compound; symmetry; system; theory; E_vac − E_CBM [eV]; experiment
β-silicon nitride; -; (0001) facet, slab thickness = 7.3 Å; DFT-PBEsol; 4.0; Si3N4 (amorphous): electron affinity = 2.1 eV
Ge2STe; R3m; (11-20) surface, 8.0 Å film; DFT (LDA); 4.2; -
Ga2AlP3; Imm2; (100) surface, 3.9 Å film; HSE06@PBE; 3.4; -
corundum-type lutetium(III) sulfide; -; (0001) facet, slab thickness = 12.0 Å; DFT-PBEsol; 5.0; -
ZrS2; P63/mmc; sheet, 1 layer; PBE+D3(BJ); 5.9; -
LiCuBr2; P-4m2; sheet, 4 layers; PBE+D3(BJ); 3.5; -
NaAgCo2O4; C2/m; (010) facet, slab thickness = 7.2 Å; DFT (r2SCAN); 3.6; -
CuPt-ordered In2AsSb; R3m; (11-20) facet, slab thickness = 6.7 Å; PBE+D3(BJ); 4.3; -
CsLiBr2; P4/nmm; (100) surface, 13.1 Å film; DFT-PBE; 1.7; -
MgCdSSe; P3m1; (11-20) facet, slab thickness = 6.2 Å; RPBE+D3; 3.5; -
Ga2AlAs3; Imm2; (100) facet, slab thickness = 10.2 Å; PBE0@PBE; 3.6; -
GaSe; P-6m2; sheet, 2 layers; PBE+D3; 4.0; GaSe (phase not stated): electron affinity = 3.35 eV